Calculated properties

formula; space group; theory; net spin moment [μB/atom]
tetragonal MnPd2Pt; #123; HISS; 1.36